Simulation summary

We ran GGA-PBEsol on Ag2AuTi (I4/mmm) and found that its E_form is -0.09 eV atom⁻¹.
When GeSiTa2Zr2 (Imma) is calculated with HSE, the lowest optical phonon frequency at Γ (imaginary shown as negative) is 64.07 1/cm.
We ran HSE on Cu2GaSi (P4/mmm) (on the lattice of Ni2GaSi) and found that its electronic density of states near the Fermi level (within about 0.2 eV) is 0.305 states/eV per atom.
We ran r²SCAN on CsI5MgRb2 (Immm) and found that its static dielectric constant ε_0 is 7.8.
When AgCu2Pt (P2/m) is calculated with r²SCAN, the ρ_calc is 12.71 g/cm^3, the average nearest-neighbour interatomic distance is 2.649 angstrom, the lattice parameter along the a axis is 4.509 angstrom, the cell length b is 2.784 angstrom, the c-axis length is 4.774 angstrom and the interaxial angle β in the conventional cell is 110.4 degrees.
We ran r2SCAN+rVV10 on NiPt7 (Fm-3m) ((001) biaxial strain, ε = +1%) (remark: doubtful) and found that its net magnetic moment μ is 0.40 μ_B/atom.
When rhombohedral AlLaO3 is calculated with r²SCAN (remark: without LO-TO splitting), the highest Γ-point phonon frequency is 768 1/cm.
We ran Stillinger-Weber (force field) on Cd2SSe (P3m1) and found that its V/N is 26.2 Å³/atom.
We ran r²SCAN on AuCsKP (P21/m) and found that its minimum first-shell coordination distance d_min of Au is 2.404 angstrom and its distance from gold to the furthest atom in its first coordination sphere is 2.404 angstrom.
When HfRh6Zr (P4/mmm) is calculated with PET-OMat-S (machine-learned potential), the E_form is -0.72 eV atom⁻¹.
When Al2AuNi (P3m1) is calculated with HSE12+SOC, the electronic density of states near the Fermi level (within about 0.2 eV) is 0.289 states/eV per atom and the average Fermi velocity is 9.130 10⁵ m/s.
When NTiV2 (P4/nmm) is calculated with LDA (remark: doubtful: it includes the strain energy of another functional's geometry), the E_form is -1.10 eV atom⁻¹.